Task: estimate the harmonic transition-state theory on rev-vdW-DF2 result for the reaction Ti(C6H6)2* → Ti(cyclo[CCHCHCHCHCH])(C6H6)* + H* on Si-terminated C54-TiSi2(111) precovered with 5.5 I per nm² (1.82 nm² cell) (remark: this method missed its lab check on clean surfaces' barriers; the barrier may be too low, as DFT didn't follow the whole path; may be too fast, as any rise to the separated fragments isn't counted).
Answer: log10 of the forward rate constant in s⁻¹ (200 °C) 4.4, log10 of the forward rate constant in s⁻¹ (300 °C) 5.7 and log10 of the forward rate constant in s⁻¹ (400 °C) 6.7

Q: What does DFT-PBEsol give for Cr at the coincidence interface of Ir(111) with Ti-terminated TiN(111) (one solute atom per 1.02 nm², matched at 16:13 surface cells, rotated by 13.9°, TiN strained by 0.8% and 0.8%) (remark: the same calculation in r2SCAN missed its lab check; an idealized interface, with no sites tried inside the TiN; the conductor would break within itself first)?
A: The Rice-Wang change in the work of separation per solute atom (negative if embrittling) (solute on the TiN fracture surface) is 2.12 eV.

Task: estimate the r²SCAN on r²SCAN+rVV10 geometries result for a surface Ti atom (bonded to 5 O, and to C of the adsorbate; 0.9 Å below the adsorbate-free surface's top heavy atom) beside the adsorbed product of the step AlMe3 → AlMe2* + Me* on clean rutile TiO2(110) (coverage 0.87 per nm²) (remark: the product may have lower forms).
Answer: Bader charge of Ti (ground state) 2.20 e

Task: estimate the DFT-HSE06 result for the point defect Au_Hf in 1T-hafnium disulfide (#164) (remark: this charge state isn't settled).
Answer: distance from the Au atom to its nearest neighbour, S (charge +1) 2.44 Å, displacement of the Au atom from the lattice site (charge +1) 0.01 Å, distance from the Au atom to its nearest neighbour, S (charge 0) 2.42 Å, displacement of the Au atom from the lattice site (charge 0) 0.00 Å, distance from the Au atom to its nearest neighbour, S (charge -1) 2.40 Å and displacement of the Au atom from the lattice site (charge -1) 0.00 Å

Task: estimate the RPBE result for TaC (tantalum carbide) (#225) (in tension along [110], other stresses relaxed).
Answer: true tensile stress (at 1% tensile strain) 4.77 GPa, true tensile stress (at 2.5% tensile strain) 11.5 GPa, true tensile stress (at 5% tensile strain) 21.1 GPa and true tensile stress (at 7.5% tensile strain) 29.4 GPa

Q: What does optB86b-vdW on r²SCAN geometries give for tungsten diffusion via vacancies in ScAl (#221) (starting from W on Sc's site and a vacancy of Sc, whose lowest pair has W moved to Al's site, rich limits set by the pure elements or spontaneous vacancies, ignoring other compounds) (remark: the same calculation in r2SCAN missed its lab check; diffusion in real samples may be far faster)?
A: The activation energy of diffusion with equilibrium vacancies (Sc-rich) is 2.42 eV and the activation energy of diffusion with equilibrium vacancies (Al-rich) is 1.46 eV.

Q: What does DFT-r2SCAN give for a Ga atom (bonded to 4 O; 3.47 Å from the defect) at interstitial H (charge +1; as a hydroxyl; nearest metals In at 2.5 Å, In at 2.6 Å, Ga at 2.6 Å, In at 3.0 Å and In at 3.3 Å) in amorphous indium gallium oxide with an atomic In:Ga ratio of 2:1 (remark: such values missed their lab check; a learned potential made the glass)?
A: The quadrupole coupling C_Q of ⁷¹Ga is 29.4 MHz and the field-gradient asymmetry η is 0.31.

Q: What does r²SCAN with a full core hole give for an O atom (neighbours In at 2.06 Å (which has 6 O), In at 2.08 Å (5 O), In at 2.14 Å (6 O); 3.62 Å from the defect) at an O vacancy (charge 0; the missing O was bonded to 4 Zn; nearest metals Zn at 1.5 Å, Zn at 1.6 Å, Zn at 1.7 Å, Zn at 2.9 Å and Zn at 3.2 Å) in a-InGaZnO (In:Ga:Zn = 5:1:6) (1 eV broadening, energy scale calibrated to ZnO's measured peak) (remark: such values missed their lab check; a learned potential made the glass)?
A: The onset of the O K-edge absorption (where the cross-section reaches 0.25 Mb) is 531.39 eV, the centroid of the O K-edge absorption (over 528 to 548 eV) is 538.36 eV, the peak energy of the O K-edge absorption (1st of 2 peaks) is 533.1 eV and the peak energy of the O K-edge absorption (2nd of 2 peaks) is 537.6 eV.

Task: estimate the DD-PBE0 on HSE06 geometries result for the point defect Ag_Al in corundum (alumina) (charge +1, spin 1/2, about C1 symmetry, nucleus: O with 3 Al at 1.85 to 1.99 Å and 1 Ag at 2.12 Å, 2.12 Å from the atom with the most spin) (remark: the sign means little, as η is near 1).
Answer: quadrupole coupling eQVzz/h of ¹⁷O -3.30 MHz

Task: estimate the optB88-vdW//rev-vdW-DF2 result for the reaction Ru(C6H6)(chd)* → Ru(cyclo[CH2CHCHCHCHCH])(C6H6)* + H* on Ru(0001) precovered with 7.5 CO per nm² (1.59 nm² cell, chd: 1,3-cyclohexadiene) (remark: the same calculation in rev-vdW-DF2 missed its lab check on clean surfaces' barriers; any barrier to entering the layer is left out).
Answer: energy of the transition state relative to the gas-phase reactant -1.00 eV

Task: estimate the DFT-r2SCAN result for an O atom (bonded to 3 In and 1 Ga; 2.87 Å from the defect) at an O vacancy (charge +2; the missing O was bonded to 3 In; nearest metals In at 2.2 Å, In at 2.5 Å, In at 3.1 Å, Ga at 3.5 Å and In at 3.5 Å) in a-InGaZnO (In:Ga:Zn = 3:1:1) (remark: not checked against measurements; a learned potential made the glass; without the cell's charged background, about 0.2 eV higher per unit of positive charge; with the core hole its sign may differ).
Answer: initial-state O 1s binding-energy shift (relative to its element's mean in the defect-free film) 0.68 eV and initial-state O 1s binding-energy shift (relative to the same atom without the defect) 0.43 eV

Q: What does r²SCAN+rVV10 give for a shorted capacitor of polar (Pca21) ZrO2 (001) between Mo(110) electrodes (8 cation planes thick, bcc Mo strained to fit the film, abrupt single-domain model, polarization counted from cubic fluorite, with 1 O added for each outermost cation at its top interface, polarized toward the top interface) (remark: not checked against measurements; an energy is sensitive to the k-mesh; includes any change in the interface's reconstruction)?
A: The energy change from the stoichiometric interface (relative to O2 at 0 K, uncorrected) is -4.30 eV per O added.